Computed values

TaAu (space group P4/nmm), m/n superlattice, m = 2, n = 2 / r²SCAN / density: 17.91 g/cm³ / mean distance to the nearest neighbour: 2.825 Å / lattice constant a: 3.415 Å / lattice constant c: 6.011 Å / mean distance from Ta to its 8 nearest neighbours: 2.852 Å / mean distance from Au to its 8 nearest neighbours: 2.837 Å
La3Pt6CuAu2 (space group C2/m) / GGA-PBEsol / density: 15.27 g/cm³ / mean distance to the nearest neighbour: 2.929 Å / lattice constant a: 10.12 Å / lattice constant b: 6.019 Å / lattice constant c: 7.304 Å / β of the conventional cell: 91.79 °